{"compound": "Ti2VSnSe8", "space_group": "P-3m1, #164", "system": "(0001) in-plane biaxial strain of -1.2%", "method": "LDA", "net magnetic moment μ [μB/atom]": 0.08}
{"compound": "MnZn", "space_group": "Pm-3m", "method": "rSCAN", "net magnetic moment μ [μB/atom]": 1.86}